CoCu2Al4 (space group Cm), (010) surface, 4.1 Å film by GGA-PBEsol → avg. NN distance rNN 2.461 Å, slab thickness d between the centres of the outermost atoms 2.985 Å, minimum distance between any two atoms 2.147 Å
ZnCa (space group Pm-3m, #221), (110) surface plane, thickness t = 15.3 Å by r²SCAN → avg. NN distance rNN 3.077 Å, slab thickness d between the centres of the outermost atoms 13.10 Å, minimum distance between any two atoms 3.018 Å
Rh5MoV4 (space group P4/mmm, #123) by rSCAN → near-Fermi-level density of states (DOS, window half-width ≈ 0.4 eV) 0.956 states/eV per atom
NaKGe2As2, (11-20) thin film, ~8 Å thick, outermost Na replaced by Ag by HSE (remark: doubtful: the cells may differ in a second way, such as a distortion that only some of them made, so their differences needn't come from the stated change) → calculated energy band gap 1.0 eV